Computed values

Nb$_2$S$_5$(100) surface (C2) (11.7 Å film) was studied in HSE06+D3(BJ), where its calculated lowest direct band-gap energy E$_{dir}$ equals 1.313 eV. Within DFT (PBEsol), a neutral germanium vacancy in PtPdGeSi (Pmc2$_1$) (32-atom cell, from the pure elements) is found to have an energy of formation of 1.06 eV. HfZr$_2$TiTe$_8$ (P2/m) was studied in optB88-vdW, where its V/N equals 30.0 Å3/atom. Within optB88-vdW, a two-dimensional (2D) nanosheet of ZrSnS$_4$ (P2/m) (1 layer) is found to have a VBM depth below vacuum of 6.63 eV.